Calculated properties

Si₃₂P₄O₇₄ supercell representing PSG with Si/P = 8, reaction P=O + H2O → P(OH)-OH of one molecule with one P=O bond, at one 1.46 Å bond picked as typical, with the attacked P bonded to 4 O, and the double bond's O to 1 P, before the molecule comes
functional: r²SCAN+rVV10
remark: the glass is a bond-switching model
Bader charge of the attacked P: 3.77 e
Bader charge of the double bond's O: -1.48 e